{"formula": "clean Ru(0001)", "case": "surface Ru atom (bonded to 9 Ru, and to N of the adsorbate; 0.1 Å above the adsorbate-free surface's top heavy atom; one of 3 alike) beside intact adsorbed Ta(NtBu)(NEt2)3, areal coverage of 0.63 per square nanometer", "xc": "r²SCAN on r²SCAN+rVV10 geometries", "Q_Bader of Ru (ground state) [e]": 0.14, "Ru Bader charge (core-hole state, incl. hole charge) [e]": -0.15, "difference between the highest and lowest initial-state Ru 3d5/2 shifts of like atoms [eV]": 0.07}